DFT results

Calculations on the C-Cu pair (C<sub>O</sub>–Cu<sub>i</sub>) in low quartz (silicon(IV) oxide) (charge +2, spin 1/2, about C1 symmetry, nucleus: O with 2 Si at 1.69 to 1.70 Å and 1 Cu at 1.89 Å, 3.24 Å from the atom with the most spin) with r2SCAN on HSE06 geometries (remark: may be spin-contaminated) yield a quadrupolar coupling constant χ of oxygen-17 of 5.62 MHz and a net spin within the atom's Voronoi cell of -0.012 electrons.